First-principles data

Q: What does PET-OMAD-S (machine-learned potential) give for Mo$_{3}$InTe$_{3}$ (P6$_{3}$/m)?
A: The frequency of the lowest Γ-point optical mode (negative values denote imaginary frequencies) is 36.20 1/cm.

Q: What does PW91 give for CoCu (P-6m2)?
A: The frequency of the lowest Γ-point optical mode (negative values denote imaginary frequencies) is 96.40 1/cm.

Task: estimate the DFT (PBE) result for YScInN$_{3}$ (Imm2).
Answer: frequency of the lowest Γ-point optical mode (negative values denote imaginary frequencies) 113.1 1/cm, direction-averaged optical dielectric constant 9.567 and direction-averaged n(0) 3.093

Task: estimate the PET-OMAD-S+D3(BJ) (machine-learned potential) result for Li3PSe4 (I-42m).
Answer: frequency of the lowest Γ-point optical mode (negative values denote imaginary frequencies) 37.65 1/cm

Task: estimate the DFT (PBE) result for SnGe$_{2}$Se$_{2}$Te (P3m1).
Answer: frequency of the lowest Γ-point optical mode (negative values denote imaginary frequencies) 49.75 1/cm

Q: What does SevenNet-l3i5 (machine-learned potential) give for Bi4PO4Cl (C2/m)?
A: The frequency of the lowest Γ-point optical mode (negative values denote imaginary frequencies) is 22.58 1/cm.

Task: estimate the DFT (PBEsol) result for Zn$_{2}$SiO$_{4}$ (Pbam).
Answer: frequency of the lowest Γ-point optical mode (negative values denote imaginary frequencies) 80.95 1/cm and direction-averaged optical dielectric constant 4.220

Task: estimate the PET-OMat-S (machine-learned potential) result for ordered Mg$_{0.25}$Cd$_{0.75}$S$_{0.5}$Se$_{0.5}$ (Cm).
Answer: frequency of the lowest Γ-point optical mode (negative values denote imaginary frequencies) 38.43 1/cm

Q: What does DFT-LDA give for ZnGe2SiTe2 (R3m)?
A: The frequency of the lowest Γ-point optical mode (negative values denote imaginary frequencies) is 39.74 1/cm.

Q: What does PET-OMat-S (machine-learned potential) give for ZrPtSi$_{2}$ (Pmc2$_{1}$) (remark: doubtful: it relaxed to a cell whose proportions differ from the given one's by over 8%)?
A: The frequency of the lowest Γ-point optical mode (negative values denote imaginary frequencies) is -85.93 1/cm.

Q: What does DFT (PBEsol) give for Ni2PAs (P-6m2)?
A: The frequency of the lowest Γ-point optical mode (negative values denote imaginary frequencies) is 109.8 1/cm.

Task: estimate the DFT (PBE) result for YScN$_{2}$ (P4/mmm).
Answer: frequency of the lowest Γ-point optical mode (negative values denote imaginary frequencies) -176.1 1/cm

Task: estimate the SevenNet-0 (machine-learned potential) result for ordered AlP$_{0.5}$As$_{0.5}$ (R3m).
Answer: frequency of the lowest Γ-point optical mode (negative values denote imaginary frequencies) 102.7 1/cm

Q: What does PET-OMat-S (machine-learned potential) give for ordered In$_{0.6}$Al$_{0.4}$P$_{0.8}$As$_{0.2}$ (R3m)?
A: The frequency of the lowest Γ-point optical mode (negative values denote imaginary frequencies) is 37.86 1/cm.

Q: What does DFT (PBE) give for WSi3C4 (P3m1)?
A: The frequency of the lowest Γ-point optical mode (negative values denote imaginary frequencies) is 97.49 1/cm.

Q: What does DFT-LDA give for ZrSnSe$_{4}$ (P2/m)?
A: The frequency of the lowest Γ-point optical mode (negative values denote imaginary frequencies) is 38.15 1/cm.

Q: What does MACE-MPA-0 (machine-learned potential) give for TiMnGa$_{2}$ (Pmmm)?
A: The frequency of the lowest Γ-point optical mode (negative values denote imaginary frequencies) is 74.82 1/cm.

Task: estimate the SevenNet-l3i5 (machine-learned potential) result for FeCu$_{3}$ (P4/mmm).
Answer: frequency of the lowest Γ-point optical mode (negative values denote imaginary frequencies) 107.4 1/cm

Task: estimate the DFT (PBEsol) result for NbSi$_{2}$C$_{3}$ (P3m1).
Answer: frequency of the lowest Γ-point optical mode (negative values denote imaginary frequencies) 73.56 1/cm

Q: What does DFT (PBEsol) give for TiNbC (P3m1)?
A: The frequency of the lowest Γ-point optical mode (negative values denote imaginary frequencies) is 189.7 1/cm.

Q: What does PET-OMat-S (machine-learned potential) give for PdNiInSb (Pmn2$_{1}$)?
A: The frequency of the lowest Γ-point optical mode (negative values denote imaginary frequencies) is 52.62 1/cm.

Task: estimate the PET-OMat-S (machine-learned potential) result for WCrSi$_{4}$ (Cmmm).
Answer: frequency of the lowest Γ-point optical mode (negative values denote imaginary frequencies) 188.0 1/cm

Task: estimate the PET-MAD-S 1.6 (machine-learned potential) result for TiNbCN (P4/mmm).
Answer: frequency of the lowest Γ-point optical mode (negative values denote imaginary frequencies) 184.0 1/cm

Task: estimate the DFT (PBE) result for Nb$_{4}$CNS$_{2}$ (P-3m1).
Answer: frequency of the lowest Γ-point optical mode (negative values denote imaginary frequencies) 81.19 1/cm